{"compound": "Al2ScYO6", "space_group": "P-3m1, trigonal", "system": "+2.4% biaxial strain in the (10-10) plane", "method": "CHGNet 0.3.0 (machine-learned potential)", "energy relative to the unstrained cell [meV/atom]": 9.023, "mean in-plane stress, positive in tension [GPa]": 5.361}
{"compound": "Na2GeO3", "space_group": "Cmc21", "system": "+0.75% biaxial strain in the (001) plane", "method": "r2SCAN+D3(BJ)", "computed band gap [eV]": 3.66}
{"compound": "FeIn2TiO6", "space_group": "P-6m2", "method": "LDA", "magnetic moment [μB per atom]": 0.23}
{"compound": "HgNa3", "space_group": "Fm-3m, cubic", "system": "at 4.5 GPa", "method": "PET-OMat-S (machine-learned potential)", "volume [Å³ per atom]": 23.2}
{"compound": "Al2SeS", "space_group": "P-6m2", "method": "rev-vdW-DF2", "volume [Å³ per atom]": 23.5}
{"compound": "SnGeSb2Te5", "space_group": "R3m, rhombohedral", "system": "-1.2% biaxial strain in the (0001) plane", "method": "rev-vdW-DF2", "energy relative to the unstrained cell [meV/atom]": 2.048, "mean in-plane stress, positive in tension [GPa]": -0.859}
{"compound": "AgC6", "space_group": "P6/mmm", "method": "PET-OMAD-S (machine-learned potential)", "volume [Å³ per atom]": 13.0}
{"compound": "B1 strontium sulphide", "system": "+3% uniaxial strain along [001]", "method": "PBEsol+D3(BJ)", "lowest optical phonon at the zone centre (negative if imaginary) [cm⁻¹]": 154.3}